Formula	Space group	Method	Result
Ta3VIr4	P2/m, #10	DFT-r2SCAN	E_f -0.62 eV/atom
Ni5Al2Ge	I4/mmm, #139	DFT-r2SCAN	small-sphere absorption in water over the 400–700 nm range 22 μm²/μm³; small-sphere absorption in water over the 700–1350 nm range 4.8 μm²/μm³